{"formula": "TaTiO₄", "sg": "#31", "case": "double counting: following, bands: r2scan, kelvin: 600, wavelength: 5000", "xc": "r2SCAN+DMFT at 600 K with no U on the anions", "paramagnetic gap from the DMFT optics calculation [eV]": 0.0, "reflectance at a wavelength of 5000 nm from dynamical mean-field theory [%]": 77, "DMFT absorption coefficient at 5000 nm [per μm]": 20.6, "DMFT optical spectral weight below 0.5 eV relative to band theory [%]": 86, "share of incident solar energy absorbed by a flat surface in DMFT [%]": 73, "DMFT luminous transmittance of a 10 nm thick metallic film [%]": 90}